First-principles data

At the GGA-PBEsol level, Li2InGaSe4 in I-4 (at 1.5 GPa) shows a volume of 23 Å³/atom.
At the DFT-LDA level, MgCa2N2 in C2/m (+1% (001) biaxial strain) shows a volume of 17 Å³/atom.